At the r²SCAN+SOC level, an I-on-Se substitution (I_Se) in La4PtSeS2 [P2/m] (substitution level 1/4) (remark: doubtful: it includes the strain energy of another functional's geometry) shows a substitution energy of 2.02 eV. At the SevenNet-0+D3(BJ) (machine-learned potential) level, Ca4H2F2BrCl3 [Fmm2] shows a shear modulus (Hill average) of 27.24 GPa, a Young's modulus (Hill average) of 70.17 GPa, a highest zone-centre vibration of the computed cell of 1106 cm⁻¹, an energy of mixing from Ca2HFBr2 and Ca2HFCl2 in the P-4m2 structure of 6.872 meV/atom and a Poisson's ratio (Hill average) of 0.288. According to r²SCAN+rVV10, a sheet of ordered Sn0.5Ge0.5Se [P2_1/c] (2 monolayers) has a hole mass (harmonic mean over directions) of 0.269 m_e. According to PBEsol, Pt5Zn2Al [Pbam] (remark: without LO-TO splitting) has a highest zone-center phonon frequency of 338 cm-1. According to HSE06, a Hf-on-Ta substitution (Hf_Ta) in ditantalum silicide (Ta2Si) [I4/mcm] (substitution level 1/16) has a density of states within about 0.4 eV of the Fermi level of 0.418 states/eV per atom. At the LDA level, Bi substituting for Te (site 2 of 3) in Mo4S2Se3Te3 [P1] (1 in 6) (remark: doubtful: it includes the strain energy of another functional's geometry) shows a substitution energy of 1.23 eV. According to SCAN, SrPd3Ga [P4/nmm] (remark: doubtful: it includes the strain energy of another functional's geometry) has a formation energy of -0.66 eV/atom. At the PBEsol level, a (0 0 1)-oriented surface of CaMgS2 [Cmcm] (10.9 Å thick film) shows a calculated smallest direct gap of 3.144 eV. At the PBEsol level, a Ge-on-Si substitution (Ge_Si) in Nb2MnSi2 [P4/mbm] (substitution level 1/12) (remark: not the ground state) shows a density of states within about 0.4 eV of the Fermi level of 0.584 states/eV per atom, a spin polarisation near the Fermi level of -9.40 %, a net spin moment of the cell of 13.73 μB and a largest spin moment on one atom of 2.317 μB. According to DD-r²SCANH, Cd substituting for In (site 2 of 2) in TlIn4I5 [C2/m] (1 in 12) has a calculated gap between filled and empty levels of 1.172 eV, a net spin moment of the cell of 1 μB and a largest spin moment on one atom of 0.498 μB. At the PBEsol level, La8PdSn2 [C2/m] shows a density of states within about 0.4 eV of the Fermi level of 1.174 states/eV per atom, a shear modulus (Hill average) of 13.15 GPa, a Young's modulus (Hill average) of 35.95 GPa, a Poisson's ratio (Hill average) of 0.367, a longitudinal speed of sound in a polycrystal of 2.940 km/s and a transverse speed of sound in a polycrystal of 1.348 km/s. At the r²SCAN+rVV10 level, a (1 1 0)-oriented surface of ordered Ba0.5Sr0.5Al [Cmcm] (13.1 Å thick film) shows a work function of 2.76 eV. At the PBEsol level, Mn2Ga2Si [P-3m1] shows a density of states within about 0.2 eV of the Fermi level of 0.624 states/eV per atom, a spin polarisation near the Fermi level of 31.58 % and a largest spin moment on one atom of 1.772 μB. According to HSE06, a (010) film of sodium gallate (NaGaO2) (ca. 7 Å thick, outermost sodium exchanged for copper) has an electron affinity of 3.57 eV. At the PBEsol+DMFT level, the (001) surface of scheelite LuNbO4 [I41/a] (8.1 Å film) shows a largest lasting moment of a d shell in the paramagnet of 0.000 μB and a largest instantaneous moment of a d shell of 1.395 μB. According to PET-OMat-S (machine-learned potential), a (10-10)-oriented surface of Sc4CoPd2Zn [R-3m] (4.0 Å thick film) has a surface energy of 1.29 J/m2.